DFT results

Nb3AlC2N2 (space group P3m1), neutral nitrogen vacancy (next to 3 Al and 1 Nb), 32-atom supercell by HSE06 → density of states within about 0.4 eV of the Fermi level 0.345 states/eV per atom
AgZnGa (space group I4mm), Al substituting for Zn, 1 in 9 by PBEsol → density of states within about 0.4 eV of the Fermi level 0.235 states/eV per atom
A15 Mo3Sn, manganese-on-tin substitution, sublattice concentration 1/8 by PBEsol → density of states within about 0.4 eV of the Fermi level 0.604 states/eV per atom, spin polarisation near the Fermi level -2.04 %, net spin moment of the cell 2.966 μB, largest spin moment on one atom 2.709 μB
LuPo (space group Fm-3m) by vdW-DF2 → density of states within about 0.4 eV of the Fermi level 0.777 states/eV per atom
calcium copper zinc germanide (Ca2Cu3ZnGe4) (space group P-4m2), neutral interstitial boron, 30-atom supercell by PBEsol → density of states within about 0.4 eV of the Fermi level 0.331 states/eV per atom
Ti3ZnCN (space group P-3m1), neutral carbon vacancy, 48-atom supercell by HSE06 → density of states within about 0.4 eV of the Fermi level 0.346 states/eV per atom
titanium manganese sulfide (TiMnS4) (space group P2/m), iodine-on-sulfur substitution (next to 1 Mn and 2 Ti), sublattice concentration 1/24 by BEEF-vdW → density of states within about 0.4 eV of the Fermi level 0.423 states/eV per atom, spin polarisation near the Fermi level -17.50 %, net spin moment of the cell 17.61 μB, largest spin moment on one atom 2.913 μB
hafnium carbide (Hf7C3) (space group R-3m), neutral hafnium vacancy (site 1 of 4), 30-atom supercell by r2SCAN+SOC → density of states within about 0.4 eV of the Fermi level 0.618 states/eV per atom
ruthenium cobalt nickel silicide (RuCoNi2Si8) (space group I4/mmm), neutral antisite nickel on the silicon sublattice (site 2 of 2), 24-atom supercell by r2SCAN → density of states within about 0.4 eV of the Fermi level 0.360 states/eV per atom
titanium tantalum germanide (TiTaGe) (space group I4/mmm) by PBEsol → density of states within about 0.4 eV of the Fermi level 0.615 states/eV per atom
SrRu2GeP (space group I4mm), Pd substituting for Ru, 1 in 10 by PBEsol → density of states within about 0.4 eV of the Fermi level 0.383 states/eV per atom
Mg-Au-Sn compound MgAu2Sn (space group P4/mmm), neutral antisite magnesium on the tin sublattice, 32-atom supercell by r2SCAN → density of states within about 0.4 eV of the Fermi level 0.306 states/eV per atom
Co6ZrSi4 (space group P-6m2) by r2SCAN → density of states within about 0.4 eV of the Fermi level 0.594 states/eV per atom
palladium indium antimonide (Pd5InSb) (space group P4/mmm), zinc-on-palladium substitution (12-fold site), sublattice concentration 1/20 by r2SCAN → density of states within about 0.4 eV of the Fermi level 0.316 states/eV per atom
rhodium bismuth phosphide (Rh9BiP5) (space group P1), close dopant pair by r2SCAN → density of states within about 0.4 eV of the Fermi level 0.399 states/eV per atom
Ti8Al2C3N3 (space group P3m1), oxygen-on-nitrogen substitution (site 2 of 3), O doping level: 11.1% by PBEsol → density of states within about 0.4 eV of the Fermi level 0.423 states/eV per atom
Nb2WSi3C6 (space group P3m1) by r2SCAN+SOC → density of states within about 0.4 eV of the Fermi level 0.263 states/eV per atom
scandium monoselenide (ScSe) (space group P6_3/mmc) by LDA → density of states within about 0.4 eV of the Fermi level 0.452 states/eV per atom
K3Pt2O4 (space group Cmcm) by r2SCAN → density of states within about 0.4 eV of the Fermi level 0.469 states/eV per atom
Ni-Ag-Au-Sn compound Ni4AgAuSn8 (space group C2/m) by SOGGA11 → density of states within about 0.4 eV of the Fermi level 0.364 states/eV per atom
Sc-Pt-Pd compound ScPt5Pd2 (space group I4/mmm), neutral antisite platinum on the palladium sublattice, 32-atom supercell by r2SCAN → density of states within about 0.4 eV of the Fermi level 0.858 states/eV per atom
manganese nickel antimonide (Mn2Ni9Sb) (space group P4/mmm), silicon-on-antimony substitution, sublattice concentration 1/4 by r2SCAN → density of states within about 0.4 eV of the Fermi level 0.587 states/eV per atom, spin polarisation near the Fermi level -28.34 %, net spin moment of the cell 47.69 μB, largest spin moment on one atom 3.655 μB
Zr3NiAuCuAl3 (space group P3), neutral B interstitial, 27-atom cell by PBEsol → density of states within about 0.4 eV of the Fermi level 0.537 states/eV per atom
Ir7Ga (space group Fm-3m) by HISS → density of states within about 0.4 eV of the Fermi level 0.480 states/eV per atom, shear modulus (Hill average) 234.7 GPa, Young's modulus (Hill average) 583.9 GPa, elastic constant C11 606.0 GPa, elastic constant C12 267.2 GPa, elastic constant C44 292.0 GPa
SnGe4C (space group Cm), In substituting for Ge (next to 1 C), 12.5% In by OFR2 → density of states within about 0.4 eV of the Fermi level 0.179 states/eV per atom
Ba3FeN3 (space group P63/m), B substituting for N, 1 in 12 by HSE06 → density of states within about 0.4 eV of the Fermi level 0.077 states/eV per atom, spin polarisation near the Fermi level -15.58 %, net spin moment of the cell 1.999 μB, largest spin moment on one atom 1.812 μB
Mg-Rh-Ag compound Mg3RhAg2 (space group P-3m1) by TM → density of states within about 0.4 eV of the Fermi level 0.331 states/eV per atom
cubic perovskite BaMoO3 (space group Pm-3m) by rMS-RPBEl → density of states within about 0.4 eV of the Fermi level 0.415 states/eV per atom
cubic rhenium trioxide by LDA → density of states within about 0.4 eV of the Fermi level 0.210 states/eV per atom
indium aluminum carbide (InAl2C) (space group C2/m) by HSE06 → density of states within about 0.4 eV of the Fermi level 0.110 states/eV per atom
D024 TiPd3 by r2SCAN+D3(BJ) (remark: doubtful: the average over energy may be far from the value at the Fermi level itself, and can even change the other way) → density of states within about 0.4 eV of the Fermi level 0.441 states/eV per atom
SrInB2O6 (space group R-3) by LDA → density of states within about 0.4 eV of the Fermi level 0.471 states/eV per atom